Simulation summary

Cr3Pd2 (No. 139) by PBEsol → average volume per atom 12.6 A^3/atom
Mg4SnSb(101) slab (No. 123), 3.9 Å film by BEEF-vdW → calculated E_gap 0.00 eV